HSE06 (partly with r²SCAN force constants) + T-matrix and Boltzmann transport run on 4H-SiC, phosphorus in an interstitial position (P_i), 4H polytype, +3 charge state, defect concentration 1×10²⁰ cm⁻³, free-carrier scattering neglected, directionally averaged (remark: the same calculation in r2SCAN missed its lab check on dopants that give free carriers; the defect's scattering is probably a little low; from a small supercell, whose images affect the defect strongly) finished: lattice thermal conductivity at room temperature with defect scattering from force-constant changes only (defect mass neglected) = 305 W/m-K